We ran LAK on r²SCAN geometries on a Zn atom (neighbours O at 1.96, 1.96 and 2.15 Å; H at 1.73 Å; nearest metal Zn at 2.63 Å; 1.73 Å from the defect) at an O vacancy holding one H (charge +1; as H on metal; the missing O was bonded to 2 In and 1 Ga; nearest metals Ga at 1.9 Å, In at 2.4 Å, In at 2.9 Å, Zn at 3.3 Å and Zn at 4.0 Å) in amorphous InGaZnO4 of low density (4.75 g/cm³) (remark: such values missed their lab check; a learned potential made the glass) and found that its nuclear quadrupole coupling constant C_Q of ⁶⁷Zn is 20.9 MHz and its EFG asymmetry parameter η is 0.75. When N on O's site in amorphous In-Ga-Zn oxide (In:Ga:Zn = 2:1:2) (at an O site originally bonded to Ga at 1.94 Å, Zn at 1.98 Å, Zn at 1.99 Å, In at 2.22 Å) is calculated with r²SCAN (remark: a learned potential made the glass; not checked against measurements, and a related check on crystals missed; a single hole may be bound too weakly; one site in one model; includes a lasting rearrangement of the glass), the E$_{c}$ − ε(+/0) is 0.43 eV, the E$_{c}$ − ε(0/−) is 0.54 eV, the ε(+/0) − E$_{v}$ is 0.84 eV and the ε(0/−) − E$_{v}$ is 0.73 eV. We ran r²SCAN+rVV10 on a C atom (in C7H9Ru; bonded to H, 2 C and Ru; one of 4 alike) of the adsorbed product of the step O-H* + Ru(EtCp)(dmpd) → O-Ru(EtCp)* + Hdmpd (dmpd = 2,4-dimethylpentadienyl) on α-cristobalite SiO$_{2}$(101) with 4.9 Q³ silanols/nm² (at a coverage of 0.61/nm²) (remark: the product may have lower forms) and found that its C–H bond length is 1.08 Å, its length of the shortest carbon–carbon bond is 1.43 Å, its C-C bond length (max) is 1.44 Å, its C–Ru bond length is 2.08 Å and its perpendicular height above the outermost heavy atom of the adsorbate-free substrate is 1.8 Å. We ran harmonic transition-state theory on rev-vdW-DF2 on HN(CH$_{3}$)$_{2}$(a) → CH$_{3}$NHCH$_{2}$(a) + H(a) on the Ru(0001) facet (remark: this method missed its lab check on barriers) and found that its log10 k$_{fwd}$ (s⁻¹) at 200 °C is 7.2, its log10 k$_{fwd}$ (s⁻¹) at 300 °C is 8.1, its log10 k$_{fwd}$ (s⁻¹) at 400 °C is 8.8, its log10 of the reverse rate constant in s⁻¹ at 300 °C, per site at unit coverages is 4.6 and its log10 of the probability of reaction per surface impingement from the gas at 300 °C is 0.0.